DFT results

trigonal Fe3KGeO7 in P3 was studied in DFT (r2SCAN), where its mass per unit volume equals 4.17 g cm⁻³ and its E_coh per atom equals 5.00 eV/atom.
NaGeCl3 in R-3 was studied in G0W0 from r2SCAN, where its calculated difference between the direct and fundamental G0W0 band gaps without excitonic effects equals 0.00 eV.